First-principles data

| Formula | Space group | Case | Method | Remark | Result | experiment |
|---|---|---|---|---|---|---|
| BaLaZn2Si2 | P-3m1 | -1% equibiaxial strain in (0001) | DFT (PBEsol) | - | lowest zone-centre optic mode frequency (negative when imaginary) 73.30 cm-1 | - |
| SrCa3S4 | P4/mmm | +1.5% uniaxial strain along [110], other dimensions held | BEEF-vdW | without LO-TO splitting | highest-frequency Γ mode without LO–TO splitting 282 cm-1 | - |
| Ti2MoAu | Fm-3m | - | BEEF-vdW | - | lowest zone-centre optic mode frequency (negative when imaginary) 152.0 cm-1 | - |
| AgSO4 | I-4 | - | r2SCAN meta-GGA | doubtful | c 4.683 Å | - |
| Pb3Mg2S5 | R-3m | - | rMS-RPBEl | - | m_e* 0.33 m₀ | - |
| CdCu4O5 | I-4m2 | - | r2SCAN meta-GGA | without LO-TO splitting | highest-frequency Γ mode without LO–TO splitting 457 cm-1 | - |
| NbWC | P3m1 | - | BEEF-vdW | - | cell volume per atom 13.3 Å3/atom | - |
| Zr5V | C2/m | - | r2SCAN meta-GGA | - | near-Fermi-level density of states (DOS, window half-width ≈ 0.2 eV) 1.484 states/eV per atom | - |
| Hf3In2Al | P4/mmm | - | AM05 | - | cell volume per atom 19.9 Å3/atom | - |
| BeCd2ZnTe4 | R3m | - | r2SCAN meta-GGA | - | density 5.543 g/cm^3; avg. NN distance r_NN 2.624 Å; a-axis lattice constant 4.388 Å; c 43.64 Å; Be-site bond length averaged over the 4 nearest neighbours 2.578 Å | - |
| TiNi5 | Cmmm | - | SOGGA | - | formation energy -0.31 eV/atom | - |
| HfSiO4 | I-4m2 | - | r2SCAN meta-GGA | - | density 6.661 g/cm^3; avg. NN distance r_NN 1.825 Å; a-axis lattice constant 3.718 Å; c 9.761 Å; Si-site bond length averaged over the 6 nearest neighbours 1.831 Å | HfSiO4 (hafnon, zircon type, I41/amd): density = 7 g/cm³ |
| PdNi2Al | P4/mmm | - | r2SCAN meta-GGA | - | a-axis lattice constant 3.622 Å; c 3.722 Å; density 8.530 g/cm^3; avg. NN distance r_NN 2.561 Å; distance from palladium to the closest atom in its first coordination shell 2.561 Å; d_max from Pd to its first coordination shell 2.597 Å | - |
| CeNiAs | P63/mmc | - | OFR2 | - | magnetization M 0.31 μB per atom | - |
| Li3Cl2At | Imm2 | - | r2SCAN meta-GGA | - | lowest zone-centre optic mode frequency (negative when imaginary) 60.22 cm-1; average high-frequency dielectric constant 2.904; mean long-wavelength refractive index 1.704 | - |
| Be2Si2PSb3 | C2 | - | rVV10 | doubtful: it includes the strain energy of another functional's geometry | formation energy 0.02 eV/atom | - |